According to ωB97X-D3(BJ), gaseous SnCl3(OPh)⁺ (doublet, cation of: trichloro(phenoxo)tin) has a vibrational zero-point energy of 2.687 eV. According to ωB97X-D3(BJ), gaseous CF2ClCF2Cl (name: 1,2-dichlorotetrafluoroethane) has a vibrational zero-point energy of 0.708 eV, a lowest normal-mode frequency (harmonic) of 69 1/cm and a highest normal-mode frequency (harmonic) of 1308 1/cm. According to ωB97X-D3(BJ), gaseous RuH(PF3)3 (name: hydridotris(trifluorophosphine)ruthenium) has a vibrational zero-point energy of 1.096 eV. At the ωB97X-D3(BJ) level, gaseous Ga(OAc) (name: (acetato)gallium) shows a vibrational zero-point energy of 1.384 eV, a lowest normal-mode frequency (harmonic) of 47 1/cm and a highest normal-mode frequency (harmonic) of 3194 1/cm.